Simulation summary

| Compound | Symmetry | Case | Functional | Net moment [μB/atom] |
|---|---|---|---|---|
| orthorhombic Pt6Ni5P | Immm | (010) surface, 10.4 Å film | hybrid DFT (HSE06) | 0.57 |
| orthorhombic Co3Cu4 | Imm2 | - | DFT (PBEsol) | 0.66 |
| VNi6Ge6 | P6/mmm | (10-11) surface, 3.8 Å film | DFT (r2SCAN) | 0.30 |
| MnAlTe4 | P2/m | sheet, 2 layers | rev-vdW-DF2 | 0.45 |
| PtNi6 | R-3 | - | DFT-LDA | 0.57 |
| orthorhombic Ti3MoCo2Si3 | Amm2 | (010) surface, 5.4 Å film | DFT (PBEsol) | 0.12 |
| monoclinic Co2Ge3O8 | C2/m | - | HSE12s | 0.46 |
| orthorhombic Gd2Te3 | Pnma | (001) surface, 11.6 Å film | TASK | 2.80 |
| monoclinic VSn3SSe7 | Pm | freestanding sheet, 2 layers | r2SCAN+D3(BJ) | 0.08 |
| cubic Mn3Ir | Pm-3m | (111) surface, 4.1 Å film | DFT (r2SCAN) | 3.47 |
| MnNi3Ga2 | P-3m1 | (10-10) surface, 14.0 Å film | DFT (PBEsol) | 0.65 |
| D022 VPt3 | - | (100) surface, 3.8 Å film | DFT-LDA | 0.00 |